DFT results

orthorhombic SnPtSe4 [Imma]; GGA-PBEsol (remark: doubtful: the gap is so narrow that the bands may be inverted); electron effective mass m*: 0.34 m₀
rhombohedral TiW6Al [R-3m]; GGA-PBEsol; bulk modulus K: 261 GPa
orthorhombic BaPrAlO4 [Fmm2]; HSE; magnetic moment per atom: 0.3 μB per atom
monoclinic C2H12F6N6Ti [C2/m], (001)-plane biaxial strain: -1.2%; r2SCAN+rVV10 (remark: doubtful); orientationally averaged effective hole mass (harmonic average): 2.222 m₀
monoclinic Ca2CPNIBr [Pm]; GGA-PBEsol; atomic volume: 26 Å³ per atom
orthorhombic ordered Ta0.5Nb0.5B2 [Immm]; r²SCAN; calculated energy band gap: 0.0 eV
rhombohedral HgPbF6 [R-3], with the lattice vectors of HgRhF6; GW (G0W0@HSE06); calculated energy band gap: 4.6 eV
Fe2Pd2Ni3 [C2/m], +1.6% biaxial strain in the (001) plane; GGA-PBEsol; density of electronic states g(E) within roughly 0.2 eV on either side of the Fermi level: 0.994 states/eV per atom; DOS spin polarization near EF: -70.93 %; maximum local spin moment: 2.852 μ_B; E_strained − E_unstrained: 4.860 meV atom⁻¹; ⟨σ∥⟩ (tension positive): 4.033 GPa
CuCoRhF6 [P312]; AM05+U; orientationally averaged effective hole mass (harmonic average): 3.508 m₀; maximum local spin moment: 2.785 μ_B
AlMo5 [Cmmm], -1.5% biaxial strain in the (010) plane; HSE; calculated energy band gap: 0.0 eV
orthorhombic Sc2VAsO8 [Amm2]; evGW0@r2SCAN; calculated smallest direct gap: 6.387 eV; median optical transition energy E_med: 11.08 eV
triclinic NbPtS2TeSe [P1], P1-ordered, unlike-pair fraction 80%; rev-vdW-DF2; formation energy: -0.6 eV atom⁻¹